| Formula | Symmetry | Case | Method | Result |
|---|---|---|---|---|
| HfCo6Zn5 | - | (010) film, about 12 Å thick ({110} on the underlying cubic axes), with Li for the outermost Zn | DFT-PBEsol | density of states within about 0.2 eV of the Fermi energy 0.951 states/eV per atom; spin polarization around the Fermi energy -26.61 %; largest on-site spin moment 1.271 μB |
| hexagonal SrZnOTe | #186 | neutral antisite Zn on the Sr sublattice (Zn_Sr), 32-atom cell, chemical potentials of the pure elements | SevenNet-0 (machine-learned potential) | defect formation enthalpy ΔHf 3.82 eV |
| InNbO4 | P2/c | Re substituting for Nb, 1 in 4 | BLYP | net μ_spin per cell 2 μB; largest on-site spin moment 1.254 μB |
| MgZn2S2Te | Imm2 | (100) surface, 10.0 Å film | HISS | theoretical direct band gap 2.932 eV |